Calculated properties

Task: estimate the HSE06-D3(BJ)//r2SCAN+rVV10 with a ωB97M-V cluster correction result for the etch step (*O)2SiF2 + HF(g) + HF(g) → (*O)SiF3 + *OH + HF(g) (HF breaking the Si-O back bond, with a second HF as the proton's relay; once the site has reacted with 1 HF) on a-SiO2 (4.1 F/nm²) (attack on the 1.60 Å bond of the Si with pre-reaction bonds to F (1.56, 1.57 Å) and O (1.60, 1.60 Å), in a cell of 1.45 nm²) (remark: not checked against measurements; one patch of a glass that a learned potential made; one site of one small amorphous model; the surface is metastable, as it has a lower form).
Answer: coadsorption energy E_coads of both reactant molecules (negative = bound) -0.74 eV, reaction energy ΔE_r (free reactants → free products) -0.64 eV, energy change on forming the adsorbed products from the separated reactants -0.99 eV and desorption energy of the gas-phase product 0.35 eV

Q: What does PBEsol ΔSCF on r2SCAN+rVV10 geometries give for a Cl atom (bonded to B, and to Al of the surface; one of 2 alike) of intact adsorbed BCl3 on AlN(0001) with 0.75 F per top-layer Al atom (1.00 nm⁻² coverage) (remark: not checked against measurements; the slab has an unscreened polarization field; a bond of the surface opens)?
A: The Cl 2p3/2 core-electron binding energy shift (ΔCEBE) relative to Cl bound to B in an isolated BCl3 molecule is -0.32 eV.

Q: What does HSE give for the germanium-lanthanum pair (Ge_Al–La_Al) in alpha-aluminum(III) oxide (+2 charge state, S = 1/2, symmetry close to C1)?
A: The total spin-up minus spin-down population of the Al atoms is -0.02 electrons, the total spin-up minus spin-down population of the Ge atoms is 0.00 electrons, the total spin-up minus spin-down population of the La atoms is 0.03 electrons and the total spin-up minus spin-down population of the O atoms is 0.99 electrons.

Q: What does GGA-PBEsol give for the band of the rock of CH2 bonded to two C (mixed with the rock of CH3 bonded to C; one mode per cell) at the reacting site after the step N-H* + Ru(EtCp)(dmpd) → N-Ru(EtCp)* + Hdmpd (dmpd = 2,4-dimethylpentadienyl) on (0001) surface of β-Si3N4 bearing 6.0 NH2 and 6.0 NH per square nanometer (slab model with a cell area of 1.5 nm²) (remark: such values missed their lab check in r2SCAN+rVV10; the product may have lower forms)?
A: The harmonic wavenumber is 753 1/cm.

Q: What does PBE0-D3(BJ)//ωB97X-D3(BJ) give for Pt(CH3)2(CO)2 + SiCl2 → Pt(SiCl2CH3)(CH3)(CO)2 (insertion, gas phase) (remark: the same calculation in ωB97M-V missed its lab check on activation energies)?
A: The enthalpy of activation at 298 K (singlet pathway, from separated reactants) is -31.3 kJ mol⁻¹.

Q: What does r2SCAN molecular dynamics give for the recoil ejection of HfF from the surface of a-HfO2 carrying 6.7 OH nm⁻², 5.0 nm⁻² of which were then replaced by F (outward-normal kick to the whole HfF group incl. shared ligands, 5 Hf-O and 1 F-Hf bonds to the surface, Hf 4.36 Å below the highest atom, 1.19 nm² cell, 0 K, one trajectory, 26.71 eV recoil, departing fragment = kicked atoms plus ligands that stayed on them, minus any that broke away) (remark: may be off, as the trajectory didn't conserve energy well; a learned potential made the glass)?
A: The elevation gain of the departing fragment at 241.3 fs is 6.51 angstrom, the elevation gain of the departing fragment at 280 fs is 7.00 angstrom, the elevation gain of the departing fragment at 322 fs is 7.51 angstrom, the elevation gain of the departing fragment at 364 fs is 8.01 angstrom and the elevation gain of the departing fragment at 410.5 fs is 8.51 angstrom.

Q: What does PBEsol ΔSCF on r2SCAN geometries give for the aluminum-beryllium pair (Al_Ga–Be_i) in gallium mononitride (charge +2, atom: Be with 3 N at 1.67 to 1.68 Å, 1 Al at 2.24 Å and 5 Ga at 2.26 to 2.59 Å, part of the defect) (remark: such values missed their lab check, which had only other elements)?
A: The Be 1s core-level binding energy shift relative to substitutional Be on the Ga site in charge state -1 is 2.61 eV.

Task: estimate the ωB97X-D3(BJ) result for the saddle point for the gas-phase ZrF4 + BCl3 → ZrClF3 + BCl2F ligand-exchange reaction (reaction step 2 of 2 on the singlet potential energy surface).
Answer: Zr–F distance (bond broken in the reaction) 2.28 angstrom, Mayer bond order of the Zr–F bond broken in the reaction 0.24, B–Cl distance (bond broken in the reaction) 2.16 angstrom, Mayer bond order of the B–Cl bond broken in the reaction 0.54, zirconium–chlorine distance for the bond that the reaction forms 2.48 angstrom and Mayer bond index of the Zr-Cl bond that the reaction creates 0.71

Task: estimate the HSE06 on r2SCAN geometries result for Zn2SnO4 (P4122) with Zr at 3.1×10²¹ cm⁻³ on 12.5% of Zn sites (ordered array of neutral impurities, 4 nearest-neighbor O, pure host's r2SCAN lattice, local symmetry 1, spin-orbit coupling neglected) (remark: not checked against measurements; the host is distorted throughout the cell; another form is close in energy, and other methods may prefer it).
Answer: shift on doping of the fourth-lowest level into which the valence band edge splits 0.070 eV and spectral weight of the fourth-lowest level into which the valence band edge splits 17 %

Task: estimate the result of a mean-field microkinetic model on RPBE//rev-vdW-DF2 (worse than guessing on published processes) for thermal ALD of Co on Co(0001) from Co(tmeda)Cl2, then O2, then NH3 (doses: 10 Pa for 2 s then 100 Pa for 10 s then 100 Pa for 10 s, with 5 s purges, tmeda: tetramethylethylenediamine) (remark: this model missed its lab check; depends on steps whose barriers are unknown; the model has no sink for the precursor's carbon, so any that stays limits growth; no growth of Co, with solid Co3O4 favoured; that may be false, as this functional puts deposition too far uphill).
Answer: net Co GPC at 100 °C 0.00 atoms/nm², net Co GPC at 200 °C 0.00 atoms/nm² and net Co GPC at 300 °C 0.00 atoms/nm²

Q: What does r2SCAN+rVV10//rev-vdW-DF2 give for the CH3CH2I* → C2H5* + I* step on the (111) facet of Rh precovered with 1.3 hfac per nm² (1.57 nm² cell, hfac: hexafluoroacetylacetonate) (remark: not checked against measurements; the slab's lower magnetic state isn't used)?
A: The ΔE of reaction with adsorbates at infinite separation is -1.40 eV.

Task: estimate the r²SCAN result for an O atom (bonded to 2 In and 1 Ga; 2.97 Å from the defect) at interstitial H (charge -1; as a hydroxyl; nearest metals In at 2.6 Å, In at 2.8 Å, In at 2.8 Å, In at 2.8 Å and Ga at 2.8 Å) in amorphous In-Ga-O with In:Ga = 2:1 (remark: such values missed their lab check; a learned potential made the glass; metals trap two of the electrons, and in HSE06 such forms are almost never as stable as charge +1; includes a lasting rearrangement of the glass; the sign means little, as η is near 1).
Answer: ¹⁷O NMR quadrupolar coupling parameter C_Q 3.44 MHz and quadrupole asymmetry parameter η 0.92

Q: What does RPBE + transition-state theory with a kT/h prefactor give for a Si dangling bond (backed by two Si and one O) near the interface of HfSiO4 on Si(001) (0.7 Å into the Si from interface 1, the upper (001) face of Si against HfSiO4, total charge 0, reaction: Si-H + H′2 → Si-H′ + HH′) (remark: one path at one site in one model; the same calculation in HSE06 missed its lab check)?
A: The log10 k_f (k_f in s⁻¹, ZPE-corrected) at 125 °C is -12.4 and the log10 k_f (k_f in s⁻¹, ZPE-corrected) at 400 °C is -1.8.

Q: What does LAK on r2SCAN geometries give for a Ga atom (bonded to 4 O and 1 H; to 5 O without the defect; 1.70 Å from the defect) at an O vacancy holding two H (charge 0; as two H on metals; the missing O was bonded to 1 In, 2 Ga and 1 Zn; nearest metals Ga at 1.7 Å, Zn at 1.8 Å, In at 2.2 Å, Ga at 3.1 Å and In at 3.7 Å) in amorphous In-Ga-Zn oxide (In:Ga:Zn = 2:1:1) (remark: such values missed their lab check; a learned potential made the glass)?
A: The C_Q (e²qQ/h) of ⁷¹Ga is 33.7 MHz.

Q: What does TASK give for V_As near the Al2O3/InAs(001) interface (In-terminated InAs) (2.0 Å into the InAs from interface 1, the upper cation-terminated (001) face of InAs against Al2O3, site bonded to 4 In) (remark: one site in one model; includes a wider rearrangement of the stack; the defect moves or rebonds away from this site; a charge may be bound only by the small cell; the same calculation in HSE06 missed its lab check)?
A: The effective electron correlation energy, U_eff, of the defect in charge state -1 is 1.07 eV.

Task: estimate the PBEsol + harmonic transition-state theory on rescaled r2SCAN geometries and vibrations result for P_i migration in aluminium in Fm-3m (remark: not checked against measurements; the barrier differs much at the rougher settings that chose the path; most of the impurity would be trapped at vacancies, so a measured diffusivity would be lower).
Answer: log₁₀ D (D in m²/s) at 100 °C -9.9, log₁₀ D (D in m²/s) at 400 °C -8.9, log₁₀ D (D in m²/s) at 800 °C -8.5, effective activation energy of diffusivity, −k_B d(ln D)/d(1/T), at 400 °C 0.16 eV and log10 of the diffusion pre-exponential factor D_0 (m²/s) at 400 °C -7.7

Q: What does HSE06 on r2SCAN geometries give for an O atom (bonded to 3 Ga; 2.96 Å from the defect) at an O vacancy holding one H (charge -1; as H on metal; the missing O was bonded to 3 Ga; nearest metals Ga at 1.8 Å, Ga at 1.8 Å, Ga at 1.9 Å, Zn at 3.6 Å and Ga at 3.6 Å) in amorphous Ga-Zn-O with Ga:Zn = 5:1 (remark: such values missed their lab check; a learned potential made the glass; metals trap two of the electrons)?
A: The ¹⁷O NMR quadrupolar coupling parameter C_Q is 5.57 MHz.

Task: estimate the r²SCAN result for Ge on C's site in Mo2C in Pbcn.
Answer: Ge Bader charge -0.76 e, local magnetic moment on Ge 0 μB, relaxation volume 14.7 Å^3, shortest Ge-Mo interatomic distance 2.35 angstrom and shortest Ge-C interatomic distance 3.05 angstrom

Q: What does r2SCAN with HSE06 band edges give for potassium incorporated on the zinc sublattice in magnesium zinc oxide (MgZnO2) in Pmc21 (ordered compound, μ_i set to the pure elements) (remark: not converged with the cell's size; not checked against measurements)?
A: The defect formation energy E^f for a mid-gap Fermi level is 2.81 eV and the most stable charge state with the Fermi level at midgap is -1 e.

Q: What does r2SCAN with HSE06 band edges + a polaron self-interaction correction give for Ba on Si's site in ZrSiO4 in I41/amd (remark: a charge may not be stable; such peaks were too low in GaN)?
A: The peak emission energy E_em for electron capture at charge -1 (if radiative) is 2.29 eV.

Q: What does r²SCAN give for a near-interface Si vacancy bearing 3 H atoms in the HfO2/Si(001) stack (3.1 Å deep in Si, interface 1, top HfO2/Si(001) interface) (remark: one site in one model; not checked against measurements)?
A: The −ΔE for the capture of 3 free H atoms, with q = -1 before and after capture is 8.86 eV.

Q: What does binary-encounter-Bethe (BEB) theory on Hartree-Fock orbitals with an ωB97M-V threshold give for gaseous GaMe2(vinyl) (name: dimethyl(vinyl)gallium) (remark: this method missed its lab check)?
A: The maximum total EI cross section is 14.3 Å².

Task: estimate the PBE0-D3(BJ)/SMD//B3LYP-D4 result for the aqueous oxidation of the Ge-Si bond of GeH(OH)2-SiH3 (a cluster model of SiGe) by H2O2 with HCl (3 further explicit waters, etchant at 1 mol/L, its parts already together, multistep oxidation) (remark: this method missed its lab check).
Answer: ΔG of the product complex vs. separated reactants (25 °C) -439.7 kJ mol⁻¹

Task: estimate the RPBE//rev-vdW-DF2 result for TaI5/TaSi2(10-12) (Si-terminated, Si precoverage 11.8 nm⁻²) (periodic surface cell of 1.53 square nanometres) (remark: the same calculation in rev-vdW-DF2 missed its lab check on clean surfaces; an adsorbed state may be short-lived).
Answer: energy of adsorption (negative = exothermic) 0.02 eV

Q: What does DD-r2SCAN give for copper incorporated on the gallium sublattice in gallium(III) antimonide (global-minimum configuration found for each charge state) (remark: not checked against measurements)?
A: The one third of the trace of the isotropic elastic dipole tensor, Tr(P)/3, in the -2 charge state with the Fermi energy at the valence-band edge (positive if the defect expands the lattice) is -2.7 eV.

Q: What does HSE give for an N dangling bond (backed by two Si and one Ga) with O in place of the N near the interface of Si3N4 on the polar faces of Al0.25Ga0.75N (1.1 Å into the amorphous Si3N4 from interface 1, the metal face, (0001), of Al0.25Ga0.75N against Si3N4) (remark: one site in one model; shallow levels aren't counted)?
A: The lowest-energy charge state over the entire Al0.25Ga0.75N bandgap is 0.00 e.

Task: estimate the r2SCAN+rVV10 result for the reaction Si-O + NH3 → Si-NH2 + H-O of one molecule with one Si-O bond in amorphous SiOₓ with x = 1.5 (modelled as Si44O66) (at one 1.64 Å bond picked for a low transition state, with the attacked Si bonded to 3 O and 1 Si, and the leaving O to 2 Si at an angle of 141° to the bond, in the product) (remark: the glass is a bond-switching model).
Answer: Bader charge on the attacked Si atom 2.37 e, net Bader charge on the departing O -1.51 e, atoms-in-molecules (AIM) net charge of the molecule's nitrogen -1.60 e and atoms-in-molecules (AIM) net charge of the transferred hydrogen 0.64 e

Task: estimate the transition-state theory on RPBE//r2SCAN+rVV10 result for the reaction H(g) + F* → HF(g) (abstraction by a radical) at a surface Si atom at a step's edge on otherwise H-passivated 4H-SiC(000-1) surface with bilayer-high steps (neighbouring Si site occupied by H, cell area 2.62 nm²) (remark: r2SCAN+rVV10 missed its lab check on barriers).
Answer: log10 of the number of barrier crossings per second per free site from the gas at 1 Torr, 1100 °C 1.3, log10 of the number of barrier crossings per second per free site from the gas at 1 Torr, 1350 °C 2.1 and log10 of the number of barrier crossings per second per free site from the gas at 1 Torr, 1600 °C 2.6

Q: What does LAK ΔSCF on r2SCAN geometries give for an O atom (neighbours Ga at 1.86 Å (which has 3 O), In at 2.01 Å (4 O), In at 2.15 Å (5 O); 2.48 Å from the defect) at an O vacancy holding one H (charge +1; as H on metal; the missing O was bonded to 2 In, 1 Ga and 1 Zn; nearest metals Ga at 1.9 Å, In at 2.3 Å, Zn at 2.5 Å, In at 2.7 Å and In at 3.9 Å) in amorphous mixed oxide of indium, gallium and zinc in the atomic proportions 4:1:1 (remark: not checked against measurements; a learned potential made the glass; without the cell's charged background, about 0.2 eV higher per unit of positive charge)?
A: The O 1s chemical shift in binding energy, referenced to the average of all O sites in the defect-free film is 0.52 eV.

Q: What does r2SCAN ΔSCF give for the sulfur-hydrogen pair (S_P–H_i) in indium monophosphide (charge 0, atom: In with 3 P at 2.55 Å and 1 S at 2.58 Å, 2.6 Å from the defect) (remark: such values missed their lab check, which had only other elements; one k-point can split like atoms by about 0.3 eV)?
A: The ΔE_B(In 3d) relative to the perfect crystal is 0.30 eV, the In 3d initial-state CLS vs. defect-free bulk is 0.25 eV and the final-state relaxation contribution to the In 3d BE shift from the perfect-lattice value is 0.05 eV.

Q: What does HSE give for the Cl_O defect in a-In-Zn-O (In/Zn = 1/2) (site: O, original bond lengths: O–Zn 1.96 and 2.03 Å, O–In 2.06 and 2.46 Å) (remark: a learned potential made the glass; not checked against measurements; one site in one model; includes a lasting rearrangement of the glass)?
A: The O vacancy filling energy relative to ½Cl2 (q = 0 empty, q = +1 filled, E_F at the CBM, negative if exothermic) is -1.50 eV.

Q: What does LAK on r2SCAN geometries give for an O atom (of a hydroxyl; neighbours Ga at 2.03 Å (which has 5 O), Ga at 2.06 Å (5 O), In at 2.49 Å (5 O); H at 0.983 Å; 0.98 Å from the defect) at interstitial H (charge -1; as a hydroxyl; nearest metals Ga at 2.4 Å, Ga at 2.5 Å, Ga at 2.6 Å, Ga at 3.0 Å and In at 3.1 Å) in amorphous mixed oxide of indium, gallium and zinc in the atomic proportions 1:4:1 (remark: such values missed their lab check; a learned potential made the glass; metals trap two of the electrons, and in HSE06 such forms are almost never as stable as charge +1)?
A: The ¹⁷O NMR quadrupolar coupling parameter C_Q is -6.01 MHz and the quadrupole asymmetry parameter η is 0.25.